Crystal	Case	Method	Remark	Ground-state QTAIM charge of Mo [e]	net Bader charge of the core-ionized molybdenum atom, core-hole charge included [e]	Difference between the highest and lowest initial-state Mo 3d5/2 shifts of like atoms [eV]
clean Mo(110) surface	surface Mo atom (bonded to H and 10 Mo, and to Si of the adsorbate; 0.1 Å above the adsorbate-free surface's top heavy atom; one of 3 alike) beside reacted SiH3(NiPr2) (split into C6H16NSi (on Mo) and H (on Mo)), coverage = 0.89/nm2	r²SCAN on r²SCAN+rVV10 geometries	other products may be lower	0.17	-0.32	0.11